* C3H20N4O10 (Fmm2), at 4 GPa: r²SCAN+D3(BJ)-ATM average electron effective mass 0.64 m_e
* VAl$_2$Fe (No. 67): DFT-PBEsol E$_f$ -0.16 eV atom⁻¹
* Bi$_2$O$_2$Se (No. 139): DFT-PBEsol computed minimum vertical band gap 1.437 eV
* InGaAlSb$_3$ (No. 8), +3% uniaxial deformation along [001]: DFT-HSE06 longest Sb–neighbour distance in the first coordination sphere 2.843 angstrom, average strain perpendicular to the loading direction -0.904 %
* MoCo$_2$Ni (No. 123): MS1 average v$_F$ 2.129 10⁵ m/s
* TaNbW$_2$ (No. 225): WC density of states within about 0.2 eV of the Fermi energy 0.661 states/eV per atom, average v$_F$ 7.287 10⁵ m/s
* Nb$_7$Ni (No. 139): MACE-MPA-0 (machine-learned potential) E$_f$ -0.01 eV atom⁻¹
* Ti$_2$ZrSe$_2$Te$_4$ (No. 156): DFT-HSE06 (remark: doubtful: it includes the strain energy of another functional's geometry) E$_f$ -0.90 eV atom⁻¹
* Cd$_4$SSe$_2$Te (No. 123): DFT-HSE06 computed E$_g$ 0.00 eV
* Ni$_8$Mg (No. 139): DFT-r2SCAN v$_t$ (polycrystal) 3.314 km s⁻¹, elastic Debye temperature θ$_D$ 493.7 K
* RuGaF6 (R-3): r²SCAN+D3(BJ) V/N 11.7 Å3/atom
* InGa$_5$B$_2$P$_8$ (No. 160): DFT-r2SCAN V/N 18.7 Å3/atom
* TiRu$_2$MoN$_4$ (No. 164): mBEEF V/N 9.9 Å3/atom
* Mn$_3$CdO$_4$ (No. 47): PBEsol+SOC (remark: not the ground state) net spin moment 1.87 μB/atom
* LiZn2GaS4 (I-42m): DFT-r2SCAN harmonic average of the effective mass of holes over crystal directions 0.603 m_e
* V$_{15}$Fe (No. 65), at 16 gigapascals: PET-MAD-S 1.6 (machine-learned potential) V/N 11.9 Å3/atom